BeZnP4 (C2221)
functional: r²SCANh
calculated band gap: 1.8 eV

Ca$_2$Cu$_3$Zn$_8$Al$_6$ (P-1)
functional: r2SCAN
calculated band gap: 0.0 eV